{"compound": "RbNa2PuI6", "space_group": "R3", "method": "r2SCAN+U", "theoretical lowest direct bandgap [eV]": 1.82, "theoretical electronic band gap E_g with SOC included [eV]": 1.67}
{"compound": "TiCu4ZnAl2", "space_group": "P4/mmm, tetragonal", "method": "r²SCAN", "n(Ti 3d) per atom summed over filled states": 3.1, "mean energy of the filled titanium 3d states measured from the Fermi level [eV]": -1.82, "n(Cu 3d) per atom summed over filled states": 9.7, "mean energy of the filled copper 3d states measured from the Fermi level [eV]": -3.70, "n(Zn 3d) per atom summed over filled states": 10, "mean energy of the filled zinc 3d states measured from the Fermi level [eV]": -7.92}
{"compound": "LaGdIn6", "space_group": "P4/mmm", "method": "r²SCAN", "n(Gd 4f) per atom summed over filled states": 7.0, "mean energy of the filled gadolinium 4f states measured from the Fermi level [eV]": -5.59, "n(In 5s) per atom summed over filled states": 1.1, "mean energy of the filled indium 5s states measured from the Fermi level [eV]": -5.25, "n(In 5p) per atom summed over filled states": 1.8, "mean energy of the filled indium 5p states measured from the Fermi level [eV]": -2.73}
{"compound": "BaHgGa2Cl8", "space_group": "R-3, rhombohedral", "method": "r2SCAN with spin–orbit coupling", "energy separation of the spin-split valence bands [meV]": 0.00, "k-linear spin-splitting coefficient of the valence band [eV Å]": 0.00, "conduction-electron spin splitting [meV]": 0.00, "coefficient α of the linear-in-k spin splitting in the conduction band [eV Å]": 0.00}
{"compound": "BaSr2O3", "space_group": "P-3m1, trigonal", "method": "r²SCAN", "band gap pressure coefficient [meV/GPa]": -18.4, "theoretical bandgap volume deformation potential α_V [eV]": 1.59, "theoretical change in the smallest direct energy gap per unit volumetric strain [eV]": 1.59, "hydrostatic bulk modulus [GPa]": 86.4}
{"compound": "KHfS2F", "space_group": "P21/m, monoclinic", "method": "r²SCAN", "electron band mass [m_e]": 0.77}
{"compound": "C12H12CoN10O2S2", "space_group": "P21/c, monoclinic", "method": "r2SCAN+rVV10", "n(N 2p) per atom summed over filled states": 3.1, "barycentre of the filled part of the N 2p band referenced to the valence band edge E_v [eV]": -5.27, "n(H 1s) per atom summed over filled states": 0.5, "barycentre of the filled part of the H 1s band referenced to the valence band edge E_v [eV]": -7.68, "n(S 3p) per atom summed over filled states": 4.4, "barycentre of the filled part of the S 3p band referenced to the valence band edge E_v [eV]": -2.45}
{"compound": "Sr2Cu4Ge3Sb", "space_group": "P-4m2, tetragonal", "method": "r²SCAN", "N(E_F) including spin-orbit coupling [per eV per atom]": 0.39}
{"compound": "BaIr2Ga2B", "space_group": "P4/mmm", "system": "193Ir Mössbauer spectrum", "method": "r²SCAN", "δ_IS (Ir, rel. to Ir metal) [mm/s]": -0.34}
{"compound": "Pb2NpTeO8", "space_group": "P21/c", "method": "r²SCAN", "net magnetization [μB per atom]": 0.08}
{"compound": "green phase BaYb2CuO5", "method": "r²SCAN", "spacing between the uppermost valence band and the next one of like spin [eV]": 0.18}
{"compound": "zinc manganese oxide", "space_group": "Fddd, orthorhombic", "method": "r2SCAN+U", "hole effective mass along the c axis [m_e]": 1.1, "b-axis hole effective mass [m_e]": 2.9, "effective hole mass parallel to a [m_e]": 9.8}
{"compound": "CaSnI4", "space_group": "P2/m, monoclinic", "method": "r2SCAN+rVV10", "electron effective mass parallel to the layers [m_e]": 0.38, "electron effective mass for density of states calculations [m_e]": 1.2, "effective DOS N_c (T = 300 K) [cm⁻³]": 3.2e+19, "spacing of the two lowest CBs [eV]": 0.45, "valence-band hole effective mass [m_e]": 1.2, "hole effective mass parallel to the layers [m_e]": 0.95}
{"compound": "ZnMnSnO4", "space_group": "P4122, tetragonal", "method": "r2SCAN+U", "closest Sn–O contact distance [Å]": 1.98, "closest Zn–O contact distance [Å]": 2.11, "closest Mn–O contact distance [Å]": 2.16}
{"compound": "RhIr2Zn5", "space_group": "I4/mmm, tetragonal", "method": "r²SCAN", "average Bader volume of Rh [Å^3]": 16.4, "average Bader volume of Ir [Å^3]": 18.6, "average Bader volume of Zn [Å^3]": 10.8}
{"compound": "CePd6Bi", "space_group": "P4/mmm, tetragonal", "method": "r²SCAN", "principal component of the electric field gradient at the bismuth site [×10²¹ V/m²]": 11.3, "Bi-site field-gradient asymmetry parameter": 0.00, "Bi NQCC (absolute value) [MHz]": 115, "highest nuclear quadrupole resonance frequency of bismuth [MHz]": 19.2}
{"compound": "CoRuIr3", "space_group": "C2/m, monoclinic", "method": "r²SCAN", "DOS(E_F) [per eV per atom]": 0.87}
{"compound": "Sc5As2Se", "space_group": "Pnma, orthorhombic", "method": "r²SCAN", "electron count per formula unit in the interstitial region": 0.25}
{"compound": "BaCo2Sn4O11", "space_group": "C2/c, monoclinic", "method": "HSE", "theoretical band gap [eV]": 2.46}
{"compound": "CoNi4Ru", "space_group": "C2/m, monoclinic", "method": "r²SCAN", "J_s [T]": 1.11, "electron spin polarisation at ε_F [%]": -37}
{"compound": "YHf5N6", "space_group": "C2/m, monoclinic", "method": "r²SCAN", "elastic stiffness constant C46 [GPa]": 40.5}
{"compound": "CrSn2O5", "space_group": "P-1", "method": "r2SCAN+U", "free-carrier plasma frequency [eV]": 0.97, "rms electron group velocity at E_F [×10⁵ m/s]": 1.53, "electrical resistivity times electron MFP [×10⁻¹⁶ Ω m²]": 123, "minimum plasma frequency [eV]": 0.72, "ħω_p (max) [eV]": 1.32, "ρ × λ (best axis) [×10⁻¹⁶ Ω m²]": 70.9}
{"compound": "Mn2AsTe2", "space_group": "R-3m", "method": "r2SCAN+rVV10", "ε″ (interband, 3 eV)": 8.3, "ε″ (interband, 5 eV)": 7.1}
{"compound": "ScTiCoRu", "space_group": "P4mm, tetragonal", "method": "r²SCAN", "n(Sc 3d) per atom summed over filled states": 1.9, "mean energy of the filled scandium 3d states measured from the Fermi level [eV]": -2.15, "n(Ti 3d) per atom summed over filled states": 2.8, "mean energy of the filled titanium 3d states measured from the Fermi level [eV]": -2.39, "n(Co 3d) per atom summed over filled states": 7.9, "mean energy of the filled cobalt 3d states measured from the Fermi level [eV]": -2.14}